First-principles data

Sn on the Si sublattice at the C-terminated core of the Frank partial dislocation of vacancy character in hexagonal carborundum (space group P6₃mc, No. 186) (4H polytype, Burgers vector 1/4[0001], line along ⟨11-20⟩, fault plane (0001), lowest core structure found, one defect per 12.3 Å of line) was studied in r2SCAN (remark: this method missed its lab check in Si), where its binding energy to the dislocation (positive = attractive) at a Fermi level 0.57 eV above the VBM equals 1.86 eV and its binding energy to the dislocation (positive = attractive) at a Fermi level 1.74 eV above the VBM equals 1.44 eV.